Calculated properties

Q: What does HSE06 give for a random alloy of Ca0.492Mg0.508O [Fm-3m]?
A: The calculated band gap is 5.83 eV.